Relaxed structures from a DFT study of these cases:
- Fe on Ga's site with added H near the interface of amorphous HfO2 on amorphous InGaZnO4
- Fe on Ga's site near the interface of amorphous HfO2 on amorphous InGaZnO4

They can include metastable forms and reference structures, such as a clean host or a free molecule. Learned potentials proposed many of the starting structures, and made any amorphous part.

A periodic cell (FeGa19Hf40In20O160Zn20, charge +4, net moment 1 μB), relaxed in r2SCAN:
260
Lattice="11 0 0 0 11 0 0 0 26.3517" pbc="T T T"
O 7.83 0.98 0.109
O 6.044 8.37 0.126
In 1.726 9.317 0.23
O 5.184 0.074 0.448
O 4.348 5.705 0.46
Ga 0.924 4.375 0.709
O 3.42 8.23 0.714
In 9.488 2.206 0.867
O 10.409 5.629 0.925
Zn 5.222 2.035 0.974
O 0.193 8.007 1.102
Zn 6.972 7.484 1.611
O 7.581 9.794 1.585
O 7.171 5.413 1.721
In 4.823 9.572 1.814
In 9.716 9.61 1.842
O 0.764 10.329 1.838
In 1.891 1.071 1.911
O 1.93 5.467 1.908
Zn 7.24 0.616 2.042
O 0.868 2.936 2.028
O 3.688 2.155 2.189
O 6.685 2.434 2.285
Ga 9 5.52 2.267
O 8.776 7.485 2.272
Ga 0.634 6.781 2.419
In 3.61 6.694 2.485
O 9.23 0.841 2.615
O 9.246 3.66 2.636
O 5.394 7.792 2.82
Zn 2.931 3.779 2.868
O 3.213 10.452 2.852
Zn 6.207 4.186 2.973
O 1.904 7.858 3.183
O 5.888 10.934 3.378
O 4.502 4.868 3.454
O 10.452 5.956 3.623
Ga 1.585 9.659 3.593
Zn 4.218 0.952 3.718
In 0.11 3.872 3.817
Zn 8.202 2.472 3.892
O 10.335 9.327 3.906
O 1.212 0.649 4.096
O 7.694 6.025 4.535
In 9.158 7.636 4.53
In 10.183 0.388 4.61
O 2.004 4.085 4.566
In 5.851 7.252 4.811
O 3.712 6.862 4.879
Ga 6.836 10.425 4.862
O 6.749 3.319 4.973
O 7.337 8.713 4.984
O 8.154 0.731 5.233
O 10.16 2.658 5.189
O 3.736 1.756 5.385
O 2.088 9.48 5.44
In 3.668 4.828 5.55
Ga 7.273 4.836 5.885
In 2.024 0.636 6.101
Zn 5.415 2.185 6.065
Ga 3.003 8.03 6.087
O 5.644 5.634 6.305
O 5.969 0.074 6.379
O 9.912 7.536 6.49
O 10.948 10.738 6.498
O 4.763 8.464 6.721
Zn 0.398 8.799 6.791
Ga 10.607 3.069 6.945
Ga 7.728 0.996 7.098
O 1.834 7.428 7.349
O 0.067 4.777 7.421
O 8.337 4.886 7.387
Ga 4.861 10.124 7.518
O 0.979 1.934 7.588
O 3.301 4.523 7.573
Ga 9.755 6.106 7.59
O 6.446 2.273 7.691
O 3.146 10.753 7.734
O 9.174 2.171 7.77
Zn 5.532 6.948 7.754
Zn 1.738 5.617 8.067
O 8.419 10.606 8.088
In 10.383 0.388 8.434
O 7.195 7.242 8.685
O 0.579 9.527 8.838
In 7.794 3.472 8.932
Zn 1.967 2.289 9.16
O 5.702 10.398 9.153
Ga 4.177 4.536 9.275
O 4.518 6.441 9.301
O 10.246 6.676 9.336
In 7.606 9.145 9.252
Ga 2.351 10.007 9.261
Zn 5.471 1.473 9.391
O 3.893 2.673 9.552
O 6.079 4.456 10.011
O 3.621 8.897 9.969
O 2.387 5.414 10.096
Ga 10.893 8.325 10.084
O 2.111 0.472 10.298
O 7.131 1.949 10.284
O 10.078 0.942 10.394
Ga 3.145 7.149 10.54
O 8.973 3.972 10.618
In 6.334 6.554 10.557
O 9.266 9.033 10.615
Ga 9.611 5.694 10.785
O 1.316 2.784 10.941
Fe 4.98 9.918 10.993
O 1.391 7.902 11.097
O 6.451 8.748 11.064
O 5 0.672 11.276
In 8.307 0.653 11.353
Zn 0.599 0.542 11.548
In 3.311 1.867 11.563
Ga 1.687 4.442 11.622
O 8.172 6.452 11.628
Zn 6.798 3.363 11.711
O 10.98 5.219 11.912
O 4.536 6.779 11.931
O 3.479 3.938 12.121
In 9.889 3.221 12.443
In 8.608 8.452 12.586
O 4.362 9.54 12.599
O 0.209 9.903 12.559
O 7.946 2.168 12.886
Ga 4.461 5.216 12.893
Ga 1.016 8.291 12.972
O 8.042 10.504 13.017
O 6.195 4.547 13.148
O 10.784 1.522 13.178
O 2.687 0.974 13.33
Zn 5.489 8.157 13.342
O 10.373 7.448 13.392
O 1.993 6.648 13.473
O 1.154 3.882 13.57
Zn 7.772 5.808 13.714
O 7.204 7.637 13.842
O 9.372 4.583 13.997
Zn 10.249 10.702 13.96
Hf 0.208 5.683 14.139
Zn 3.267 10.248 14.098
Hf 1.423 2.085 14.428
Hf 7.431 0.98 14.609
O 4.26 5.501 14.727
O 1.871 8.852 14.677
O 5.671 2.267 15.014
O 4.652 8.268 15.154
Hf 2.981 7.088 15.261
Hf 5.69 4.238 15.388
O 8.963 10.884 15.397
O 0.668 0.307 15.505
O 8.43 2.36 15.745
O 7.342 5.24 15.703
O 6.074 10.853 15.711
O 2.893 2.627 15.796
O 0.119 2.802 15.911
O 1.651 5.574 15.874
O 10.201 6.017 15.921
O 3.346 10.687 16.01
Hf 9.174 4.275 16.199
Hf 4.478 1.246 16.394
Hf 10.019 1.161 16.564
Hf 5.778 9.03 16.688
Hf 1.297 9.729 16.699
O 7.471 8.089 16.92
O 2.359 7.844 17.097
O 10.774 8.278 17.124
O 5.383 4.283 17.327
Hf 1.753 3.472 17.352
Hf 0.581 6.437 17.455
O 10.88 4.337 17.648
O 5.025 7.381 17.795
O 10.479 10.623 17.837
O 5.748 1.476 18.012
O 8.298 4.631 17.975
Hf 6.751 6.13 18.096
Hf 9.015 8.791 18.118
O 3.581 2.121 18.201
O 9.438 2.014 18.315
O 2.261 10.226 18.331
O 2.12 5.163 18.547
O 5.117 9.876 18.507
O 1.242 2.023 18.568
O 7.954 10.465 18.572
Hf 3.534 8.467 18.976
Hf 5.257 3.276 19.155
O 8.111 7.204 19.17
Hf 9.817 3.83 19.324
O 10.579 6.1 19.323
Hf 9.626 0.44 19.657
Hf 2.596 0.796 19.672
O 5.848 5.32 19.682
O 1.645 7.761 19.665
Hf 6.28 0.162 19.792
O 9.949 8.912 19.978
O 6.862 2.531 20.122
O 4.579 1.246 20.383
Hf 1.385 5.749 20.373
O 0.493 0.18 20.576
O 8.62 4.816 20.57
O 4.262 7.586 20.641
O 2.984 9.897 20.602
O 4.14 3.83 20.735
O 0.443 4.005 20.71
O 9.66 2.225 20.787
Hf 9.245 6.731 20.9
O 8.07 0.167 20.957
Hf 0.787 9.113 21.01
O 2.273 1.962 21.36
O 5.958 9.885 21.431
Hf 4.67 5.715 21.556
Hf 7.543 3.531 21.732
O 0.152 7.024 21.747
Hf 0.382 2.216 21.86
O 7.861 7.803 21.886
O 2.547 5.939 21.988
Hf 4.147 9.196 22.245
Hf 4.116 2.299 22.274
O 6.487 5.179 22.322
Hf 7.898 9.766 22.418
O 2.057 8.679 22.595
O 10.025 9.559 22.578
O 3.999 0.196 22.83
O 6.154 2.39 22.853
O 8.94 5.652 22.905
O 4.133 4.262 23.139
O 5.073 7.35 23.123
O 8.678 2.896 23.279
Hf 1.502 6.953 23.448
O 0.605 0.804 23.459
O 0.387 3.385 23.514
Hf 7.228 6.701 23.567
O 8.487 0.109 24.048
O 7.242 8.731 24.131
O 3.28 2.138 24.276
Hf 9.704 4.392 24.342
Hf 10.391 10.42 24.383
O 6.096 0.267 24.536
O 3.913 9.255 24.525
Hf 7.271 1.96 24.556
O 0.06 6.03 24.61
O 2.929 6.306 24.727
Hf 4.097 0.242 24.852
O 0.576 8.636 24.887
Hf 1.187 2.067 25.012
O 5.784 5.771 25.007
Hf 4.013 4.261 25.073
O 8.421 6.296 25.324
Hf 4.509 7.436 25.316
O 5.583 3.019 25.682
O 8.281 3.506 25.667
Hf 7.228 9.996 25.773
O 10.744 0.842 25.92
O 10.778 3.375 25.948
Hf 10.112 7.271 25.884
O 9.26 9.257 25.945
O 2.29 3.682 25.996
O 2.359 0.399 26.094
Zn 6.983 4.821 26.243

A periodic cell (FeGa19Hf40In20O160Zn20, charge +4, net moment 1 μB), relaxed in r2SCAN:
260
Lattice="11 0 0 0 11 0 0 0 26.3517" pbc="T T T"
O 7.824 0.983 0.102
O 6.045 8.371 0.124
In 1.722 9.323 0.226
O 5.182 0.072 0.444
O 4.348 5.707 0.46
Ga 0.917 4.38 0.706
O 3.417 8.235 0.711
In 9.479 2.21 0.862
O 10.408 5.637 0.929
Zn 5.222 2.034 0.97
O 0.189 8.014 1.098
Zn 6.973 7.492 1.613
O 7.581 9.796 1.581
O 7.171 5.418 1.723
In 4.819 9.574 1.812
In 9.714 9.615 1.842
O 0.762 10.333 1.836
In 1.889 1.073 1.911
O 1.929 5.469 1.904
Zn 7.239 0.617 2.039
O 0.867 2.939 2.025
O 3.687 2.156 2.186
O 6.685 2.435 2.278
Ga 8.998 5.524 2.273
O 8.777 7.49 2.274
Ga 0.631 6.783 2.413
In 3.608 6.695 2.484
O 9.228 0.845 2.615
O 9.245 3.663 2.635
O 5.392 7.794 2.819
O 3.211 10.455 2.85
Zn 2.928 3.782 2.861
Zn 6.207 4.184 2.969
O 1.901 7.859 3.178
O 5.888 10.935 3.377
O 4.503 4.865 3.45
O 10.453 5.958 3.625
Ga 1.586 9.659 3.591
Zn 4.219 0.955 3.716
In 0.109 3.873 3.816
Zn 8.206 2.469 3.891
O 10.335 9.328 3.905
O 1.212 0.648 4.097
O 7.698 6.022 4.534
In 9.161 7.636 4.533
In 10.185 0.386 4.614
O 2.004 4.083 4.562
In 5.852 7.247 4.809
O 3.713 6.856 4.875
Ga 6.837 10.422 4.858
O 6.752 3.314 4.971
O 7.338 8.709 4.98
O 8.157 0.724 5.234
O 10.161 2.655 5.187
O 3.74 1.754 5.386
O 2.094 9.477 5.436
In 3.671 4.821 5.546
Ga 7.277 4.831 5.883
In 2.03 0.629 6.099
Zn 5.422 2.179 6.065
Ga 3.005 8.025 6.082
O 5.647 5.629 6.301
O 5.972 0.067 6.378
O 9.913 7.531 6.494
O 10.953 10.729 6.501
O 4.767 8.454 6.718
Zn 0.4 8.791 6.797
Ga 10.61 3.063 6.944
Ga 7.734 0.985 7.1
O 1.838 7.422 7.346
O 0.07 4.771 7.421
O 8.341 4.878 7.387
Ga 4.867 10.114 7.516
O 0.984 1.927 7.582
O 3.306 4.516 7.57
Ga 9.758 6.1 7.593
O 6.453 2.263 7.692
O 3.151 10.741 7.73
O 9.18 2.162 7.771
Zn 5.535 6.939 7.753
Zn 1.742 5.61 8.064
O 8.425 10.597 8.091
In 10.39 0.379 8.438
O 7.199 7.232 8.684
O 0.584 9.513 8.845
In 7.8 3.462 8.933
Zn 1.977 2.279 9.152
O 5.708 10.383 9.151
Ga 4.182 4.524 9.273
O 4.523 6.429 9.301
O 10.251 6.667 9.341
In 7.614 9.133 9.254
Ga 2.357 9.995 9.257
Zn 5.482 1.459 9.389
O 3.902 2.66 9.543
O 6.085 4.444 10.01
O 3.624 8.885 9.97
O 2.39 5.403 10.093
Ga 10.902 8.315 10.096
O 2.118 0.462 10.29
O 7.14 1.935 10.285
O 10.085 0.928 10.398
Ga 3.149 7.137 10.539
O 8.977 3.961 10.62
In 6.339 6.542 10.555
O 9.271 9.02 10.622
Ga 9.613 5.683 10.787
O 1.324 2.77 10.931
Fe 4.985 9.905 10.993
O 1.398 7.883 11.111
O 6.456 8.735 11.066
O 5.011 0.66 11.272
In 8.313 0.637 11.357
Zn 0.613 0.534 11.548
In 3.321 1.853 11.553
Ga 1.691 4.426 11.616
O 8.174 6.438 11.63
Zn 6.804 3.345 11.712
O 10.983 5.207 11.912
O 4.538 6.767 11.931
O 3.489 3.926 12.109
In 9.891 3.207 12.445
In 8.612 8.434 12.592
O 4.369 9.532 12.6
O 0.22 9.893 12.558
O 7.954 2.151 12.891
Ga 4.467 5.201 12.889
Ga 1.026 8.286 12.987
O 8.059 10.489 13.024
O 6.2 4.529 13.147
O 10.8 1.516 13.177
O 2.693 0.952 13.313
Zn 5.491 8.141 13.336
O 10.381 7.434 13.393
O 1.991 6.637 13.503
O 1.171 3.876 13.556
Zn 7.769 5.791 13.72
O 7.203 7.619 13.845
Zn 10.255 10.698 13.949
O 9.373 4.574 14
Hf 0.213 5.664 14.133
Zn 3.295 10.248 14.118
Hf 1.454 2.078 14.421
Hf 7.447 0.965 14.623
O 4.268 5.492 14.721
O 1.887 8.847 14.686
O 5.699 2.247 15.027
O 4.649 8.254 15.148
Hf 2.994 7.071 15.275
Hf 5.687 4.217 15.387
O 8.991 10.876 15.4
O 0.698 0.311 15.5
O 7.34 5.217 15.719
O 6.086 10.83 15.7
O 8.46 2.349 15.755
O 2.939 2.651 15.754
O 0.147 2.819 15.891
O 1.688 5.51 15.918
O 10.231 6.005 15.92
O 3.368 10.692 16.028
Hf 9.188 4.265 16.202
Hf 4.511 1.252 16.438
Hf 10.06 1.161 16.551
Hf 5.784 9.018 16.678
Hf 1.312 9.727 16.698
O 7.481 8.086 16.912
O 2.36 7.829 17.1
O 10.78 8.273 17.121
Hf 1.811 3.552 17.282
O 5.327 4.233 17.313
Hf 0.585 6.439 17.473
O 10.901 4.332 17.658
O 5.03 7.356 17.784
O 10.505 10.619 17.826
O 5.737 1.453 18.021
O 8.31 4.619 17.98
Hf 6.755 6.111 18.106
Hf 9.019 8.786 18.106
O 3.381 2.225 18.223
O 9.526 2.016 18.318
O 2.276 10.217 18.332
O 1.229 1.998 18.485
O 5.13 9.848 18.499
O 7.977 10.47 18.55
O 2.134 5.189 18.558
Hf 3.549 8.452 18.971
Hf 5.203 3.222 19.133
O 8.109 7.197 19.166
Hf 9.826 3.844 19.33
O 10.576 6.1 19.329
Hf 6.282 0.199 19.731
Hf 9.632 0.423 19.652
Hf 2.581 0.768 19.7
O 5.85 5.281 19.671
O 1.645 7.76 19.663
O 9.951 8.921 19.97
O 6.83 2.495 20.11
O 4.539 1.244 20.359
Hf 1.389 5.754 20.382
O 0.51 0.182 20.558
O 8.622 4.814 20.587
O 4.268 7.571 20.636
O 2.993 9.886 20.602
O 4.136 3.822 20.747
O 0.451 4.001 20.702
O 9.653 2.221 20.785
O 8.066 0.169 20.932
Hf 9.238 6.736 20.912
Hf 0.787 9.104 21.011
O 2.252 1.968 21.36
O 5.949 9.905 21.425
Hf 4.672 5.701 21.553
Hf 7.513 3.514 21.703
O 0.154 7.031 21.745
Hf 0.364 2.226 21.87
O 7.843 7.817 21.87
O 2.546 5.94 21.995
Hf 4.161 9.199 22.242
Hf 4.1 2.302 22.274
O 6.493 5.179 22.318
Hf 7.872 9.781 22.4
O 2.058 8.681 22.594
O 10.018 9.57 22.566
O 3.985 0.2 22.826
O 6.138 2.384 22.845
O 8.954 5.705 22.908
O 4.132 4.265 23.144
O 5.075 7.353 23.121
O 8.655 2.927 23.264
O 0.594 0.813 23.456
O 0.372 3.397 23.514
Hf 1.503 6.96 23.454
Hf 7.224 6.713 23.561
O 8.478 0.125 24.033
O 7.24 8.74 24.125
O 3.265 2.142 24.271
Hf 9.691 4.408 24.338
Hf 10.377 10.424 24.372
O 6.089 0.271 24.531
Hf 7.26 1.969 24.549
O 3.917 9.258 24.523
O 0.06 6.035 24.616
O 2.927 6.312 24.729
Hf 4.09 0.247 24.848
O 0.571 8.641 24.881
Hf 1.177 2.072 25.013
O 5.782 5.773 25.005
Hf 4.01 4.263 25.077
O 8.416 6.293 25.327
Hf 4.508 7.44 25.315
O 5.573 3.011 25.673
O 8.272 3.511 25.661
Hf 7.22 10.002 25.769
O 10.736 0.846 25.916
O 10.767 3.385 25.945
Hf 10.108 7.278 25.883
O 9.254 9.262 25.936
O 2.283 3.686 25.994
O 2.354 0.404 26.091
Zn 6.992 4.843 26.241

A periodic cell (FeGa19Hf40In20O160Zn20, charge +1, net moment 4 μB), relaxed in r2SCAN:
260
Lattice="11 0 0 0 11 0 0 0 26.3517" pbc="T T T"
O 7.874 1.052 0.063
O 6.052 8.408 0.099
In 1.717 9.327 0.236
O 4.387 5.71 0.423
O 5.182 0.092 0.47
Ga 0.876 4.342 0.712
O 3.436 8.277 0.656
In 9.538 2.162 0.885
O 10.389 5.608 0.886
Zn 5.228 2.028 0.981
O 0.204 7.971 1.124
O 7.632 9.783 1.534
Zn 6.977 7.506 1.577
O 7.186 5.438 1.659
In 4.842 9.572 1.82
In 1.885 1.051 1.907
In 9.695 9.549 1.864
O 0.738 10.304 1.86
O 0.749 2.846 1.982
O 1.847 5.368 1.991
Zn 7.256 0.596 2.08
O 3.658 2.17 2.202
Ga 8.998 5.518 2.225
In 3.63 6.615 2.168
O 8.774 7.456 2.321
O 6.592 2.424 2.371
Ga 0.652 6.776 2.477
O 9.221 3.675 2.63
O 9.23 0.894 2.674
Zn 6.163 4.229 2.818
O 5.352 7.745 2.772
O 3.204 10.458 2.831
Zn 2.96 3.796 2.901
O 1.99 7.833 3.136
O 5.849 10.85 3.434
O 4.523 4.915 3.479
O 10.462 5.935 3.647
Ga 1.627 9.625 3.583
Zn 4.241 0.952 3.707
Zn 8.134 2.463 3.822
In 0.098 3.846 3.785
O 10.306 9.292 3.937
O 1.214 0.617 4.106
O 7.661 5.948 4.525
In 9.101 7.596 4.522
In 10.174 0.377 4.596
O 1.995 3.993 4.591
In 5.779 7.115 4.717
Ga 6.807 10.341 4.893
O 3.673 6.826 5.003
O 7.247 8.605 5.022
O 6.81 3.205 5.089
O 10.182 2.642 5.193
O 8.155 0.62 5.267
O 3.744 1.719 5.404
O 2.071 9.445 5.454
In 3.633 4.804 5.573
Ga 7.267 4.778 5.892
In 2.017 0.625 6.092
Zn 5.431 2.144 6.069
Ga 2.993 8.022 6.167
O 5.636 5.564 6.332
O 5.971 0.042 6.419
O 9.89 7.525 6.485
O 10.944 10.741 6.507
O 4.721 8.469 6.82
Zn 0.368 8.804 6.76
Ga 10.614 3.067 6.933
Ga 7.725 0.975 7.09
O 0.057 4.773 7.444
O 8.326 4.89 7.407
O 1.788 7.452 7.422
O 0.979 1.934 7.601
O 3.257 4.509 7.605
Ga 9.743 6.104 7.593
Ga 4.844 10.132 7.559
O 6.439 2.235 7.735
Zn 5.56 6.936 7.722
O 9.173 2.171 7.764
O 3.128 10.77 7.755
Zn 1.716 5.63 8.098
O 8.419 10.619 8.137
In 10.386 0.404 8.438
O 7.203 7.244 8.691
In 7.798 3.458 8.932
O 0.564 9.553 8.858
Zn 1.98 2.31 9.156
O 5.698 10.409 9.19
Ga 4.178 4.547 9.276
O 4.523 6.449 9.29
O 10.243 6.682 9.339
In 7.596 9.147 9.267
Ga 2.336 10.016 9.276
Zn 5.478 1.482 9.41
O 3.898 2.685 9.572
O 6.082 4.461 10.004
O 3.616 8.918 9.989
O 2.394 5.43 10.118
Ga 10.886 8.334 10.081
O 2.113 0.486 10.311
O 7.138 1.956 10.31
O 10.085 0.959 10.402
Ga 3.154 7.162 10.536
O 8.982 3.974 10.619
In 6.337 6.553 10.555
O 9.26 9.035 10.627
Ga 9.612 5.696 10.787
O 1.323 2.811 10.936
Fe 4.984 9.934 11.012
O 1.39 7.919 11.085
O 6.436 8.742 11.069
O 4.996 0.69 11.295
In 8.323 0.654 11.366
Zn 0.608 0.561 11.56
In 3.306 1.882 11.575
Ga 1.694 4.46 11.644
O 8.178 6.461 11.627
Zn 6.809 3.361 11.72
O 10.986 5.237 11.912
O 4.546 6.79 11.925
O 3.484 3.949 12.139
In 9.905 3.225 12.453
O 0.195 9.905 12.545
In 8.628 8.465 12.606
O 4.372 9.56 12.62
O 7.967 2.171 12.889
Ga 4.468 5.234 12.897
Ga 1.038 8.309 12.965
O 7.979 10.495 13.003
O 6.197 4.55 13.131
O 10.812 1.532 13.178
O 2.678 0.985 13.334
Zn 5.511 8.178 13.35
O 2.011 6.668 13.44
O 10.39 7.471 13.405
O 1.161 3.897 13.576
Zn 7.777 5.799 13.725
O 7.219 7.631 13.839
O 9.389 4.592 13.988
Zn 10.33 10.72 13.994
Hf 0.218 5.704 14.149
Zn 3.323 10.297 14.15
Hf 1.452 2.111 14.472
Hf 7.433 0.964 14.613
O 4.271 5.521 14.725
O 1.9 8.882 14.655
O 5.668 2.256 15.04
Hf 2.994 7.125 15.247
O 4.677 8.287 15.15
Hf 5.681 4.228 15.396
O 8.989 10.881 15.368
O 0.692 0.311 15.504
O 8.438 2.352 15.72
O 7.346 5.21 15.677
O 6.102 10.835 15.701
O 2.897 2.624 15.831
O 1.642 5.652 15.819
O 0.106 2.785 15.915
O 10.189 6.011 15.919
O 3.385 10.722 16.048
Hf 9.188 4.258 16.203
Hf 4.544 1.269 16.512
Hf 10.011 1.161 16.576
Hf 5.815 9.026 16.699
Hf 1.313 9.736 16.715
O 7.508 8.082 16.895
O 2.4 7.872 17.088
O 10.809 8.263 17.108
O 5.38 4.245 17.317
Hf 0.597 6.411 17.445
Hf 1.777 3.354 17.475
O 10.887 4.33 17.641
O 5.057 7.376 17.786
O 10.502 10.605 17.809
O 5.861 1.455 18.023
O 8.301 4.613 17.958
Hf 6.75 6.102 18.119
Hf 9.038 8.762 18.117
O 3.478 2.272 18.25
O 9.342 1.988 18.293
O 2.262 10.267 18.331
O 2.116 5.147 18.539
O 5.132 9.886 18.48
O 7.989 10.422 18.549
O 1.035 1.977 18.642
Hf 3.557 8.491 18.983
Hf 5.225 3.203 19.145
O 8.114 7.185 19.165
Hf 9.837 3.786 19.307
O 10.588 6.118 19.305
Hf 9.674 0.424 19.638
O 1.667 7.768 19.648
Hf 6.32 0.235 19.731
Hf 2.567 0.842 19.673
O 5.838 5.293 19.663
O 9.981 8.919 19.956
O 6.852 2.496 20.15
O 4.567 1.264 20.354
Hf 1.393 5.766 20.367
O 8.638 4.783 20.535
O 0.521 0.16 20.597
O 4.279 7.58 20.61
O 3.012 9.914 20.585
O 0.439 4.031 20.712
O 9.698 2.205 20.757
O 4.173 3.823 20.776
O 8.112 0.169 20.916
Hf 9.26 6.7 20.895
Hf 0.798 9.114 21.016
O 2.276 1.99 21.372
O 5.986 9.916 21.42
Hf 4.682 5.716 21.571
Hf 7.54 3.531 21.726
O 0.17 7.023 21.73
O 7.9 7.828 21.838
Hf 0.389 2.235 21.869
O 2.56 5.938 21.973
Hf 4.186 9.224 22.234
Hf 4.131 2.329 22.312
O 6.521 5.2 22.263
Hf 7.902 9.776 22.386
O 2.083 8.688 22.58
O 10.068 9.55 22.557
O 4.034 0.219 22.826
O 6.165 2.414 22.867
O 8.968 5.654 22.854
O 5.086 7.384 23.062
O 8.716 2.896 23.249
O 4.154 4.283 23.197
O 0.61 0.811 23.445
Hf 1.537 6.964 23.442
O 0.412 3.397 23.512
Hf 7.256 6.722 23.542
O 8.513 0.116 24.01
O 7.255 8.758 24.106
O 3.261 2.114 24.285
Hf 9.696 4.419 24.333
Hf 10.399 10.415 24.363
O 3.962 9.262 24.491
O 6.117 0.304 24.567
Hf 7.313 1.989 24.572
O 0.102 6.021 24.591
O 2.957 6.338 24.691
Hf 4.121 0.235 24.858
O 5.893 5.842 24.863
O 0.615 8.629 24.877
Hf 1.202 2.061 24.998
Hf 4.003 4.346 25.164
O 8.489 6.346 25.257
Hf 4.585 7.422 25.295
O 8.245 3.599 25.604
O 5.571 3.066 25.718
Hf 7.274 10.023 25.784
O 10.791 0.805 25.915
O 10.747 3.346 25.917
Hf 10.159 7.271 25.858
O 9.3 9.248 25.901
O 2.265 3.686 26.007
O 2.38 0.386 26.112
Zn 6.87 4.84 26.208
